Compound; Space group; Method; Remark; Magnetic moment per atom [μ_B/atom]
Ba9Ca17PdO27; P3m1; DFT (PBEsol); the magnetic order is undecided; 0.0
ScCo2Ge; Fm-3m; r2SCAN meta-GGA; -; 0.0
YMg11Ni; C2/m; r2SCAN meta-GGA; -; 0.0
La3Nb8O24; C2/m; r2SCAN+rVV10; -; 0.0
Li2ZrTeO6; R3; r2SCAN+rVV10; -; 0.0
YIrGe; Pnma; r2SCAN meta-GGA; -; 0.0
SbTeSe4; P-1; r2SCAN+rVV10; -; 0.0
ZnV3O8; Iba2; r2SCAN meta-GGA; the magnetic order is undecided; 0.1